PET-MAD-S 1.6 (machine-learned potential) run on AuScSe2 (P3m1) finished: elastic stiffness c44 = 7.77 GPa
PET-OMat-S (machine-learned potential) run on ilmenite-type magnesium metagermanate finished: elastic stiffness c44 = 74.71 GPa, ν_VRH = 0.266, polycrystalline longitudinal elastic wave velocity vl = 7.718 km s⁻¹, polycrystalline transverse sound velocity = 4.358 km s⁻¹, elastic Debye temperature θD = 667.6 K [experiment: longitudinal speed of sound 7.97 km/s (ilmenite structure, polycrystal), transverse speed of sound 4.21 km/s (ilmenite structure, polycrystal)]